Calculated properties

crystal & space group & system & functional & surface energy [J/m2] \\
\hline
hexagonal Mo3InSe3 & P6_3/m & (0001) slab, 6.7 Å thick & LDA & 1.2 \\
rhombohedral CaSrF4 & R-3m & (11-20) slab, 5.9 Å thick & PBE+D3(BJ) & 0.9 \\